## intermetallic MgSc4Ag5 (space group P4/mmm), hafnium at the scandium position (site 2 of 2), site fraction 1/16
r2SCAN+D3(BJ) results
remark: doubtful: it includes the strain energy of another functional's geometry
substitution energy: 0.90 eV

## YRu2Ga2B (space group P4/mmm), Mn substituting for Ru, 1 in 8
HSE06 results
remark: doubtful: it includes the strain energy of another functional's geometry
substitution energy: 2.86 eV

## Mg2ScZrAu2Ag2 (space group P-4m2), hafnium at the zirconium position, site fraction 1/4
AM05 results
remark: doubtful: it includes the strain energy of another functional's geometry
substitution energy: 0.16 eV

## PdTl2F6 (palladium thallium fluoride) (space group Fm-3m), indium at the thallium position, site fraction 1/8
LDA results
remark: doubtful: it includes the strain energy of another functional's geometry
substitution energy: 0.41 eV

## Zn2SeMoO7 (space group P2_1), nitrogen at the oxygen position (site 6 of 7), site fraction 1/28
PBEsol results
substitution energy: 4.87 eV

## SnGe3S2Te2 (space group Pm), selenium at the sulfur position (5-fold site), site fraction 1/8
SevenNet-l3i5 (machine-learned potential) results
substitution energy: -0.07 eV

## double perovskite Ba2LuIrO6, platinum at the iridium position, site fraction 1/4
MACE-MPA-0 (machine-learned potential) results
substitution energy: 0.79 eV

## Sc2Rh5ZnB2 (scandium rhodium zinc boride) (space group P4/mbm), selenium at the boron position, site fraction 1/8
r2SCAN results
substitution energy: 1.79 eV

## In4Al2P3As3 (space group Pmm2), sulfur at the phosphorus position (site 2 of 3), site fraction 1/6
LDA results
remark: doubtful: it includes the strain energy of another functional's geometry
substitution energy: 0.04 eV

## Cd3Hg2Se4Te (space group P1), zinc at the mercury position (next to 2 Se and 2 Te), site fraction 1/6
PBEsol results
substitution energy: -0.72 eV

## keatite (silicon(IV) oxide), zinc at the silicon position (site 1 of 2), site fraction 1/12
LDA results
remark: doubtful: it includes the strain energy of another functional's geometry
substitution energy: 9.56 eV

## intermetallic LaMn4Al8 (space group C2/m), zinc at the aluminum position (10-fold site), site fraction 1/16
PBEsol results
remark: not the ground state
substitution energy: 0.54 eV

## Be2SnGeP4 (space group I-4), silicon at the germanium position, site fraction 1/4
SCAN results
remark: doubtful: it includes the strain energy of another functional's geometry
substitution energy: -0.45 eV

## Ag2FeSnSe4 (silver iron tin selenide) (space group Pmn2_1), vanadium at the tin position, site fraction 1/4
r2SCAN results
substitution energy: -0.53 eV

## KZn2BO3Br2 (space group R32), sulfur at the oxygen position, site fraction 1/12
LDA results
remark: doubtful: it includes the strain energy of another functional's geometry
substitution energy: 2.99 eV

## Cd2Sn2AsSb3 (space group C2), aluminum at the cadmium position, site fraction 1/8
PET-OMat-S (machine-learned potential) results
substitution energy: -0.08 eV

## Ru5Si3 (ruthenium silicide) (space group Pbam), cobalt at the ruthenium position (next to 7 Ru and 6 Si), site fraction 1/20
HSE06 results
substitution energy: 0.61 eV

## V5P3 (space group P63/mcm), Te substituting for P, 1 in 12
r2SCAN results
substitution energy: 3.81 eV

## In5AlP4Sb2 (space group P1), Ru substituting for In (site 1 of 5), 1 in 20
r2SCAN results
remark: doubtful
substitution energy: 1.16 eV

## rock-salt gallium monotelluride (space group Fm-3m), bromine at the tellurium position, site fraction 1/27
LDA results
remark: doubtful: it includes the strain energy of another functional's geometry
substitution energy: -0.70 eV

## HgZn2Se3 (mercury zinc selenide) (space group Cc), cadmium at the mercury position, site fraction 1/6
r2SCAN+SOC results
remark: doubtful: it includes the strain energy of another functional's geometry
substitution energy: -0.97 eV

## intermetallic BaRuIn3 (space group R-3m), platinum at the ruthenium position, site fraction 1/7
SevenNet-l3i5 (machine-learned potential) results
substitution energy: -1.05 eV

## intermetallic MnFe9CoPt (space group P4mm), aluminum at the iron position (site 2 of 6), site fraction 1/18
PBEsol results
substitution energy: -0.60 eV

## Ta2Co (space group I4/mcm), Ni substituting for Co, 1 in 8
r2SCAN results
substitution energy: -0.23 eV

## intermetallic Ti2AgAl3 (space group P3m1), manganese at the titanium position (site 2 of 2), site fraction 1/8
HSE06 results
remark: doubtful: the cells may be in different spin or electronic states, so their differences needn't come from the stated change
substitution energy: 0.26 eV

## Na2TlInS4 (sodium thallium indium sulfide) (space group P2/m), selenium at the sulfur position (next to 2 In, 3 Na and 1 Tl), site fraction 1/16
SG4 results
substitution energy: 0.15 eV

## Co2Si (space group Pnma), Au substituting for Si, 1 in 8
HSE06 results
remark: doubtful: it includes the strain energy of another functional's geometry
substitution energy: 1.64 eV

## TaW7 (space group P4/mmm), Zr substituting for Ta, 1 in 4
PBEsol results
substitution energy: 0.55 eV

## Cu3Au-type PdCu3, silver at the palladium position, site fraction 1/8
r2SCAN+SOC results
substitution energy: 0.65 eV

## La2Ni3CuAs4 (space group P-4m2), Pt substituting for Cu, 1 in 4
optB88-vdW results
remark: doubtful: it includes the strain energy of another functional's geometry
substitution energy: -0.39 eV

## In3GaAs3Sb (space group Pm), hafnium at the indium position (next to 2 As and 2 Sb), site fraction 1/12
r2SCAN+rVV10+SOC results
remark: doubtful: it includes the strain energy of another functional's geometry
substitution energy: 0.51 eV

## intermetallic AgCu4Bi (space group F-43m), magnesium at the silver position, site fraction 1/4
LDA results
substitution energy: -0.80 eV